Simulation summary

Q: What does r²SCAN+rVV10 give for the (100) surface plane of Ag2HgSnTe2Se2 in C2, no. 5?
A: The ionisation energy is 5.12 eV.

Task: estimate the r²SCAN+rVV10 result for Sr3As4 in Fdd2.
Answer: magnetization M 0.00 μB/atom